First-principles data

Calculations on Ga substituting for one Si atom at a depth of 0.4 Å in Si-terminated NbSi₂(101̄2) with rev-vdW-DF2 yield a signed vertical distance of Ga above the clean slab's top atoms of -0.21 angstrom, an off-center displacement of Ga of 0.19 angstrom, a d_min(Ga–Si) of 2.59 angstrom, a d_min(Ga–Nb) of 2.80 angstrom, a net Bader charge of Ga of -0.11 e and a largest shift in a host atom's position of 0.06 angstrom. Calculations on a self-supporting film (orientation (110), thickness 0.75 nm) of cubic cobalt disilicide (CoSi₂) [Fm3̄m] (4-atomic-layer-thick film) with RPBE on rescaled r2SCAN geometries (remark: this method missed its lab check on elements' work functions) yield a WF of 4.83 eV. With HSE06-D3(BJ)//r2SCAN+rVV10, we obtain for the reaction NH3(g) → NH2* + H* (dissociative adsorption; NH2 goes to the Ga atom and H to the N atom) at two bonded surface atoms (bare Ga and bare N) on clean GaN(101̄0) surface with one substitutional indium atom at the nearest like top-layer site not directly bonded to the reacting site (A = 1.32 nm² per surface cell) (remark: not checked against measurements) a reaction energy ΔE, separated reactants → product of -2.60 eV. With r2SCAN ΔSCF on r2SCAN+rVV10 geometries, we obtain for a surface Ti atom (bonded to 5 N, and to I of the adsorbate; 0.1 Å below the adsorbate-free surface's top heavy atom) beside intact adsorbed EtI on clean TiN(100) slab (surface coverage 0.86 nm⁻²) (remark: its lab check passed, but had no case like this) a Ti 2p3/2 BE shift from the substrate signal of 0.09 eV, a ΔBE_initial(Ti 2p3/2) vs. substrate peak of 0.18 eV and a final-state contribution to the Ti 2p3/2 core-level shift relative to the substrate peak of -0.09 eV. With DFT-PBEsol, we obtain for a missing O atom neighboring Cl on the O site (VO–ClO) in θ-alumina [C2/m] (at the energy minimum of the migration path) (remark: not checked against measurements) a lowest principal value of the elastic dipole tensor for q = +3, E_F = E_VBM (positive = expansive) of 4.8 eV, an elastic dipole tensor, middle principal component, q = +3, E_F at VBM, positive if the defect expands the lattice of 11.4 eV and a P_1 in the +3 charge state for E_F = E_v (elastic dipole principal values ordered P_1 ≥ P_2 ≥ P_3, positive for dilatation of the crystal) of 27.9 eV. With r2SCAN-D4//ωB97X-D3(BJ), we obtain for the gas-phase dissociation HNsBu2 → NsBu2 + H (parent molecule: di-sec-butylamine) (remark: not checked against measurements) a dissociation energy at 0 K of 3.66 eV. With rev-vdW-DF2//r2SCAN+rVV10, we obtain for the reaction Cl* + PH3 → PH2* + HCl on Si(100)-(2×1) with two Cl per dimer, one on each dimer atom (A = 1.18 nm² per cell) (remark: not checked against measurements) a reaction energy including product desorption, relative to the separated reactants of 0.42 eV. With DFT (r2SCAN), we obtain for an In atom (with a share of the trapped electrons; neighbours O at 2.20, 2.23 and 2.25 Å; nearest metal Zn at 2.72 Å; 1.54 Å from the defect) at an O vacancy (charge 0; the missing O was bonded to 3 In and 1 Zn; nearest metals In at 1.5 Å, Zn at 1.8 Å, In at 2.3 Å, In at 2.9 Å and Zn at 3.3 Å) in amorphous In-Ga-Zn oxide (In:Ga:Zn = 5:1:6) (remark: a learned potential made the glass) a Δn_s in the atomic sphere relative to the same atom without the defect of 0.21.